DFT results

rhombohedral InGa6P5As2 (space group R3m, #160), neutral V_Ga defect (site 1 of 6), simulation box of 42 atoms / r²SCAN (remark: doubtful: the moment doesn't fit the electron count, so bands are partly filled on this k-mesh) / theoretical largest spacing between adjacent energy levels near the Fermi level: 0.516 eV / theoretical ε(lowest unoccupied) − ε(highest occupied): 0.000 eV